Calculated properties

| Formula | Space group | System | Method | Remark | Substitution energy [eV] |
|---|---|---|---|---|---|
| Ti3NSe | Cmcm | S substituting for Se, 1 in 6 | MS-PBEl | doubtful: it includes the strain energy of another functional's geometry | -0.60 |
| hexagonal SnW2MoS8 | P-6m2, No. 187 | S-site Cl (Cl_S) (site 2 of 4), substitution level 1/24 | PET-OMAD-S+D3(BJ) (machine-learned potential) | - | 0.98 |
| trigonal Pd2In3 | P-3m1, No. 164 | In-site Ti (Ti_In) (6-fold site), substitution level 1/18 | DFT-r2SCAN | - | 0.50 |
| Ag2SnSe3 | Fdd2 | Na substituting for Ag (site 1 of 3), 1 in 8 | DFT (LDA) | doubtful: it includes the strain energy of another functional's geometry | -1.58 |
| Y5P4Sb | R-3m | C substituting for P (site 1 of 2), 1 in 12 | MACE-MPA-0 (machine-learned potential) | - | 3.26 |
| trigonal InAl5As3Sb3 | P3m1, No. 156 | Sb-site Ge (Ge_Sb) (site 3 of 3), substitution level 1/9 | PBEsol+D3(BJ) | doubtful | 0.39 |
| tetragonal Cs2PtF4Cl2 | I4/mmm, No. 139 | Cs-site K (K_Cs), substitution level 1/8 | DFT-HSE06 | doubtful: it includes the strain energy of another functional's geometry | 0.29 |
| orthorhombic B5N4P | Imm2, No. 44 | N-site O (O_N) (site 2 of 2), substitution level 1/20 | DFT-r2SCAN | - | 1.37 |
| fluorite-type PtAl2 | - | Pt-site vanadium, substitution level 1/8 | DFT-HSE06 | - | 4.21 |
| orthorhombic ZrPdSi | Pnma, No. 62 | Zr-site Bi (Bi_Zr), substitution level 1/8 | PET-OMat-S (machine-learned potential) | - | 3.56 |
| ε-Fe2N-type W2C | - | W-site Cr (Cr_W), substitution level 1/18 | DFT-r2SCAN | - | 0.22 |
| Sc6GaN7 | C2/m | S substituting for N (site 4 of 4), 1 in 21 | DFT-HSE06 | doubtful: it includes the strain energy of another functional's geometry | 1.50 |
| Mg3Cd4S6Se | Cm | Cl substituting for S (site 2 of 6), 1 in 12 | r2SCAN+D3(BJ) | doubtful: it includes the strain energy of another functional's geometry | 1.29 |
| V5Se4 | I4/m | Li substituting for V (12-fold site), 1 in 15 | MACE-MPA-0 (machine-learned potential) | - | 0.82 |
| trigonal Cd4Hg2Se5Te | P3m1, No. 156 | Hg-site Ga (Ga_Hg) (site 2 of 2), substitution level 1/6 | PET-OMat-S (machine-learned potential) | - | -0.55 |
| trigonal Cd2Zn2SeTe3 | P3m1, No. 156 | Te-site I (I_Te) (site 2 of 3), substitution level 1/12 | SG4 | doubtful: it includes the strain energy of another functional's geometry | 0.55 |
| tetragonal SrCo2GeP | I4mm, No. 107 | Ge-site Zn (Zn_Ge), substitution level 1/5 | DFT-r2SCAN | - | 0.85 |
| CoAl5 | I4/mcm | Cu substituting for Co, 1 in 4 | DFT (LDA) | doubtful: it includes the strain energy of another functional's geometry | 1.40 |
| 1T-NbSe2 | P-3m1 | Sr substituting for Nb, 1 in 9 | DFT-r2SCAN | doubtful: it includes the strain energy of another functional's geometry | 0.24 |
| In3GaO6 | R-3 | Zn substituting for Ga (site 2 of 2), 1 in 4 | vdW-DF2 | - | 2.50 |
| trigonal Y3Au2Al3 | P31m, No. 157 | Au-site Cd (Cd_Au), substitution level 1/6 | DFT-HSE06 | doubtful: it includes the strain energy of another functional's geometry | 1.42 |
| thortveitite-type Y2Si2O7 | - | Si-site Ti (Ti_Si), substitution level 1/6 | DFT-r2SCAN | - | -0.37 |
| Ag2In2GeSe6 | Cc | Bi substituting for Ge, 1 in 4 | DFT-r2SCAN | - | 1.77 |
| L12 TiIr3 | Pm-3m | Pd substituting for Ir, 1 in 24 | AM05 | doubtful: it includes the strain energy of another functional's geometry | 0.27 |